Calculations on the etch step (*O)2SiF2 + HF(g) → (*O)SiF3 + *OH (HF breaking the Si-O back bond) on amorphous SiO2 with 4.1 F per nm² (at the Si that starts bonded to F at 1.56, F at 1.58, O at 1.60 and O at 1.61 Å, whose 1.61 Å bond breaks, 1.45 nm² cell) with transition-state theory on r2SCAN+rVV10 (remark: this method missed its lab check on barriers; one patch of a glass that a learned potential made; one site of one small amorphous model; the surface is metastable, as it has a lower form) yield a log10 of the reaction rate per free site in s⁻¹ from the gas phase at 1 Torr and 25 °C of -8.9, a log10 of the reaction rate per free site in s⁻¹ from the gas phase at 1 Torr and 250 °C of -4.1, a log10 of the reaction rate per free site in s⁻¹ from the gas phase at 1 Torr and 600 °C of -1.5, a log10 of the elementary-step rate constant in s⁻¹ from the adsorbed state at T = 25 °C of -4.5, a log10 of the elementary-step rate constant in s⁻¹ from the adsorbed state at T = 250 °C of 2.4 and a log10 of the elementary-step rate constant in s⁻¹ from the adsorbed state at T = 600 °C of 6.1.
With transition-state theory on ωB97M-V//r2SCAN+rVV10, we obtain for the reaction N-MoF5* + NH3 → N-MoF4(NH2)* + HF (co-reactant's ligand exchange; following N-H* + MoF6 → N-MoF5* + HF; the grafted Mo is bonded to one N of the surface; one surface proton has also moved) on β-Si3N4(0001) with 6.0 NH2 and 6.0 NH per nm² (1.50 nm² cell) (remark: r2SCAN+rVV10 missed its lab check on barriers; the products lie above the transition state; the saddle may be that of another motion) a log10 of the reaction rate per free site in s⁻¹ from the gas at 1 Torr and 100 °C of -3.2, a log10 of the reaction rate per free site in s⁻¹ from the gas at 1 Torr and 200 °C of -2.4, a log10 of the reaction rate per free site in s⁻¹ from the gas at 1 Torr and 300 °C of -1.9, a log10 of the reaction rate per free site in s⁻¹ from the gas at 1 Torr and 400 °C of -1.5, a log10 k_ads→TS (k in s⁻¹) at 100 °C of 0.3 and a log10 k_ads→TS (k in s⁻¹) at 200 °C of 2.5.
With transition-state theory on rev-vdW-DF2//r2SCAN+rVV10, we obtain for the reaction GeH4(g) → GeH3* + H* (dissociative adsorption; GeH3 goes to the C atom and H to the Si atom) at the two atoms of one dimer (bare Si and bare C) on bare Si(001)-2×1 surface (cell cross-section 2.36 nm² parallel to the surface) (remark: r2SCAN+rVV10 missed its lab check on barriers) a log10 of the reaction rate per free site in s⁻¹ from the gas at 1 Torr and 400 °C of 2.4, a log10 of the reaction rate per free site in s⁻¹ from the gas at 1 Torr and 600 °C of 2.5, a log10 of the reaction rate per free site in s⁻¹ from the gas at 1 Torr and 800 °C of 2.6, a log10 of the reaction rate per free site in s⁻¹ from the gas at 1 Torr and 1000 °C of 2.7, a log10 k_ads→TS (k in s⁻¹) at 400 °C of 8.7 and a log10 k_ads→TS (k in s⁻¹) at 600 °C of 9.3.
With transition-state theory on r2SCAN+rVV10, we obtain for the reaction C2H2(g) → C2H2* (addition to dangling bonds; one C atom bonds to each site) at the two atoms of one dimer (bare Ge and bare Ge) on bare Ge(001)-2×1 surface (cell cross-section 2.56 nm² parallel to the surface) (remark: this method missed its lab check on barriers) a log10 of the reaction rate per free site in s⁻¹ from the gas at 1 Torr and 500 °C of 4.7, a log10 k_ads→TS (k in s⁻¹) at 300 °C of 10.4, a log10 k_ads→TS (k in s⁻¹) at 400 °C of 10.6 and a log10 k_ads→TS (k in s⁻¹) at 500 °C of 10.8.
With transition-state theory on RPBE//r2SCAN+rVV10, we obtain for the etch step *Ti + *OH + HF(g) → *Ti-F + H2O(g) (HF turning OH into H2O; once the site has reacted with 1 HF) on bare TiO₂ anatase (101) (simulation cell with a 1.16 nm² cross-section parallel to the surface) (remark: not checked against measurements; the barrier may be largely the molecule's release from another site; the products lie above the transition state) a log10 of the reaction rate per free site (s⁻¹) from the gas at 1 Torr and 600 °C of 1.9 and a log10 k_ads→TS (s⁻¹) at 25 °C, adsorbed state as reactant of 8.4.
With transition-state theory on rev-vdW-DF2//r2SCAN+rVV10, we obtain for the reaction Si3H8(g) → SiH(SiH3)2* + H* (dissociative adsorption) at neighbouring atoms of two dimers in one row (bare Si and bare Si) on otherwise H-covered Si(001)-2×1 (2.36 nm² cell) (remark: r2SCAN+rVV10 missed its lab check on barriers; the saddle may be that of another motion) a log10 of the reaction rate per free site in s⁻¹ from the gas at 1 Torr and 600 °C of 4.1, a log10 of the reaction rate per free site in s⁻¹ from the gas at 1 Torr and 800 °C of 3.6 and a log10 of the reaction rate per free site in s⁻¹ from the gas at 1 Torr and 1000 °C of 3.2.
Calculations on the reaction GeH4(g) → GeH3* + H* (dissociative adsorption; GeH3 goes to the Ga atom and H to the Si atom) at the two atoms of one dimer (bare Si and bare Ga) on bare Si(001)-2×1 surface (cell cross-section 2.36 nm² parallel to the surface) with transition-state theory on HSE06-D3(BJ)//r2SCAN+rVV10 (remark: r2SCAN+rVV10 missed its lab check on barriers) yield a log10 of the reaction rate per free site in s⁻¹ from the gas at 1 Torr and 400 °C of 2.8, a log10 of the reaction rate per free site in s⁻¹ from the gas at 1 Torr and 600 °C of 3.2, a log10 of the reaction rate per free site in s⁻¹ from the gas at 1 Torr and 800 °C of 3.4, a log10 of the reaction rate per free site in s⁻¹ from the gas at 1 Torr and 1000 °C of 3.6, a log10 k_ads→TS (k in s⁻¹) at 400 °C of 8.7 and a log10 k_ads→TS (k in s⁻¹) at 600 °C of 9.7.
With transition-state theory on RPBE//r2SCAN+rVV10, we obtain for the ligand transfer F* + HCl → Cl* + HF, which hands Cl to a top Al atom (originally bonded to 5 F) on amorphous-state AlF₃ (simulation cell with a 1.39 nm² cross-section parallel to the surface) (remark: r2SCAN+rVV10 missed its lab check on barriers; a higher saddle may lie on the way; one site of one small amorphous model; the barrier may be largely the molecule's release from another site; the products lie above the transition state) a log10 of the reaction rate per free site (s⁻¹) from the gas at 1 Torr and 150 °C of -3.9, a log10 of the reaction rate per free site (s⁻¹) from the gas at 1 Torr and 250 °C of -2.6, a log10 of the reaction rate per free site (s⁻¹) from the gas at 1 Torr and 350 °C of -1.8, a log10 k_ads→TS (s⁻¹) at 150 °C, adsorbed state as reactant of 4.5 and a log10 k_ads→TS (s⁻¹) at 250 °C, adsorbed state as reactant of 6.1.
With transition-state theory on HSE06-D3(BJ)//r2SCAN+rVV10, we obtain for the reaction SiH4(g) + H* → SiH3* + H2(g) (exchange with a surface group; the molecule's H atom bonds to the surface group's H atom, and the rest of the molecule stays on the surface) at a surface N adatom on H-terminated AlN(0001)-(2×2) with N adatoms (cell cross-section 1.00 nm² parallel to the surface) (remark: not checked against measurements) a log10 of the reaction rate per free site in s⁻¹ from the gas at 1 Torr and 1100 °C of -5.5, a log10 of the reaction rate per free site in s⁻¹ from the gas at 1 Torr and 1350 °C of -4.0 and a log10 of the reaction rate per free site in s⁻¹ from the gas at 1 Torr and 1600 °C of -3.0.
With transition-state theory on HSE06-D3(BJ)//r2SCAN+rVV10, we obtain for the ligand transfer F* + SiCl2(CH3)2 → Cl* + SiFCl(CH3)2, which hands Cl to a top La atom (originally bonded to 9 F) on LaF₃ (0001) (simulation cell with a 1.33 nm² cross-section parallel to the surface) (remark: r2SCAN+rVV10 missed its lab check on barriers; other bonds change too) a log10 of the reaction rate per free site (s⁻¹) from the gas at 1 Torr and 150 °C of 1.3, a log10 of the reaction rate per free site (s⁻¹) from the gas at 1 Torr and 250 °C of 1.2, a log10 of the reaction rate per free site (s⁻¹) from the gas at 1 Torr and 350 °C of 1.2, a log10 k_ads→TS (s⁻¹) at 150 °C, adsorbed state as reactant of 4.5, a log10 k_ads→TS (s⁻¹) at 250 °C, adsorbed state as reactant of 6.0 and a log10 k_ads→TS (s⁻¹) at 350 °C, adsorbed state as reactant of 7.0.
With transition-state theory on RPBE//r2SCAN+rVV10, we obtain for the reaction AlCl3(g) + H* → AlCl2* + HCl(g) (exchange with a surface group; the molecule's Cl atom bonds to the surface group's H atom, and the rest of the molecule stays on the surface) at a surface Ga atom on H-terminated GaN(0001) (θ_H = 0.75 ML, cell area 1.05 nm²) (remark: not checked against measurements; the products lie above the transition state) a log10 of the reaction rate per free site in s⁻¹ from the gas at 1 Torr and 700 °C of -2.7, a log10 of the reaction rate per free site in s⁻¹ from the gas at 1 Torr and 900 °C of -2.0, a log10 of the reaction rate per free site in s⁻¹ from the gas at 1 Torr and 1100 °C of -1.5, a log10 of the rate coefficient in s⁻¹ for the barrier crossing out of an intermediate at 700 °C of 6.8, a log10 of the rate coefficient in s⁻¹ for the barrier crossing out of an intermediate at 900 °C of 7.9 and a log10 of the rate coefficient in s⁻¹ for the barrier crossing out of an intermediate at 1100 °C of 8.6.
Calculations on the reaction O-MoCl4* + H2O → O-MoCl3(OH)* + HCl (co-reactant's ligand exchange; following O-H* + MoCl5 → O-MoCl4* + HCl; the grafted Mo is bonded to one O of the surface) on α-phase Al₂O₃(0001) surface after hydroxylation, with an areal density of bridging OH of 15.3 nm⁻² (cell cross-section 1.37 nm² parallel to the surface) with transition-state theory on rev-vdW-DF2//r2SCAN+rVV10 (remark: r2SCAN+rVV10 missed its lab check on barriers; the products lie above the transition state) yield a log10 of the reaction rate per free site in s⁻¹ from the gas at 1 Torr and 100 °C of -0.2, a log10 of the reaction rate per free site in s⁻¹ from the gas at 1 Torr and 200 °C of 0.2, a log10 of the reaction rate per free site in s⁻¹ from the gas at 1 Torr and 300 °C of 0.5, a log10 of the reaction rate per free site in s⁻¹ from the gas at 1 Torr and 400 °C of 0.8, a log10 k_ads→TS (k in s⁻¹) at 100 °C of 1.7 and a log10 k_ads→TS (k in s⁻¹) at 200 °C of 3.9.
With transition-state theory on r2SCAN+rVV10, we obtain for the etch step Cl2(g) → Cl (near the surface, with no covalent bond to it) + Cl (on a further Si), with none of the surface's bonds parted (the first reaction of Cl2 near the Si-Si back bond of (*Si)SiCl3; once the site has reacted with 2 Cl2) on Si₀.₅Ge₀.₅(100)-(2×1) with one Cl per dimer atom (simulation cell with a 1.22 nm² cross-section parallel to the surface) (remark: this method missed its lab check on barriers; a higher saddle may lie on the way; a lower path may exist; another bond may react more easily; includes the strain of a crowded layer; one random arrangement of the alloy) a log10 of the reaction rate per free site (s⁻¹) from the gas at 1 Torr and 25 °C of -12.6, a log10 of the reaction rate per free site (s⁻¹) from the gas at 1 Torr and 250 °C of -6.2, a log10 of the reaction rate per free site (s⁻¹) from the gas at 1 Torr and 600 °C of -2.7, a log10 k_ads→TS (s⁻¹) at 25 °C, adsorbed state as reactant of -6.2 and a log10 k_ads→TS (s⁻¹) at 250 °C, adsorbed state as reactant of 1.3.
With transition-state theory on RPBE//r2SCAN+rVV10, we obtain for the reaction GeH4(g) → GeH3* + H* (dissociative adsorption) at the two atoms of one dimer (bare Si and bare Si) on clean Si₀.₇₅Ge₀.₂₅(001) surface with (2×1) periodicity (cell cross-section 2.41 nm² parallel to the surface) (remark: r2SCAN+rVV10 missed its lab check on barriers; one random arrangement of the alloy) a log10 of the reaction rate per free site in s⁻¹ from the gas at 1 Torr and 400 °C of -0.3, a log10 of the reaction rate per free site in s⁻¹ from the gas at 1 Torr and 600 °C of 0.5, a log10 of the reaction rate per free site in s⁻¹ from the gas at 1 Torr and 800 °C of 1.0 and a log10 of the reaction rate per free site in s⁻¹ from the gas at 1 Torr and 1000 °C of 1.4.
Calculations on the reaction SiH4(g) + Cl* → H* + SiH3Cl(g) (exchange with a surface group; the two bonds swap partners) at a surface Si atom on Cl-covered Si(001)-2×1, with one P atom just under the site (2.36 nm² cell) with transition-state theory on HSE06-D3(BJ)//r2SCAN+rVV10 (remark: not checked against measurements; its electronic state is in doubt) yield a log10 of the reaction rate per free site in s⁻¹ from the gas at 1 Torr and 400 °C of -7.9, a log10 of the reaction rate per free site in s⁻¹ from the gas at 1 Torr and 600 °C of -5.3, a log10 of the reaction rate per free site in s⁻¹ from the gas at 1 Torr and 800 °C of -3.7 and a log10 of the reaction rate per free site in s⁻¹ from the gas at 1 Torr and 1000 °C of -2.5.
With transition-state theory on ωB97M-V//r2SCAN+rVV10, we obtain for the ligand transfer F* + SiCl4 → Cl* + SiFCl3, which hands Cl to a top Zr atom (originally bonded to 5 F and 3 O) on fluorine-terminated m-ZrO₂(1̄11) with a F surface density of 18.0 nm⁻² (simulation cell with a 1.33 nm² cross-section parallel to the surface) (remark: r2SCAN+rVV10 missed its lab check on barriers; a higher saddle may lie on the way; the starting site has a lower form; the surface is metastable, as it has a lower form) a log10 of the reaction rate per free site (s⁻¹) from the gas at 1 Torr and 150 °C of -4.3, a log10 of the reaction rate per free site (s⁻¹) from the gas at 1 Torr and 250 °C of -3.4, a log10 of the reaction rate per free site (s⁻¹) from the gas at 1 Torr and 350 °C of -2.7, a log10 k_ads→TS (s⁻¹) at 150 °C, adsorbed state as reactant of 1.3, a log10 k_ads→TS (s⁻¹) at 250 °C, adsorbed state as reactant of 3.2 and a log10 k_ads→TS (s⁻¹) at 350 °C, adsorbed state as reactant of 4.5.